Calculated properties

* triclinic SrVMoO6 [P1, #1]: r²SCAN+U and HSE06 (remark: signs depend on the cell's orientation) piezoelectric strain constant d11 1.4 pC/N, piezoelectric strain constant d12 -0.8 pC/N, piezoelectric strain constant d13 -3.5 pC/N, piezoelectric strain constant d14 -1.4 pC/N, piezoelectric strain constant d15 4.3 pC/N, piezoelectric strain constant d16 -2.5 pC/N